| Formula | Symmetry | Case | Functional | Remark | Segregation energy at the site closest to the fault plane (negative = bound) [eV] | Segregation energy at the lowest-energy site near the fault (negative = bound) [eV] |
|---|---|---|---|---|---|---|
| rhenium (Re) | P6$_{3}$/mmc | Cd substituting for Re at the I2 intrinsic stacking fault on (0001) | DFT (r2SCAN) | not checked against measurements; the reference site may not be converged | -0.025 | -0.054 |